Calculated properties

WC-type zirconium monotelluride, [11-20] axis strained uniaxially by -1.5%
functional: r2SCAN
remark: without LO-TO splitting
highest Γ-point phonon frequency: 205 cm⁻¹

rhombohedral Ti2WB6 (R-3m)
functional: rMS-RPBEl
volume per atom: 8.6 Å3/atom

Au2GeSb (R-3m)
functional: PET-OMAD-S (machine-learned potential)
remark: doubtful: it relaxed to a cell whose proportions differ from the given one's by over 8%
volume per atom: 20.6 Å3/atom

hexagonal KYO2 (P63/mmc)
functional: HSE06
calculated smallest direct gap: 5.674 eV

trigonal Cd5Cu (P-3m1)
functional: PBEsol
volume per atom: 19.1 Å3/atom

hexagonal Al4SiC4 (P63mc), biaxially strained by +1.5% in the (0001) plane, cell otherwise fixed
functional: HSE06
lowest zone-center optical phonon frequency (negative if imaginary): 84.54 cm⁻¹

W2Ti2S7Se (P3m1), +3% biaxial strain in the (0001) plane
functional: HSE06+D3(BJ)
calculated E_gap: 0.00 eV

PdIn2 (P4/mmm)
functional: PBEsol
Debye temperature (elastic): 197.5 K

V2Te (P4/nmm)
functional: HSE06+D3(BJ)
E_f: -0.24 eV atom⁻¹

orthorhombic ScTaN2O (Fmm2)
functional: LDA
E_f: -2.08 eV atom⁻¹

RuPt (Pm-3m), on the lattice of RuAl
functional: r2SCAN
mean nearest-neighbour distance: 2.583 angstrom
average of the 8 shortest interatomic distances from the Pt site: 2.583 angstrom

cubic AlVO4 (aluminum vanadate) (F-43m)
functional: GW (G₀W₀@HSE06)
calculated E_gap: 7.04 eV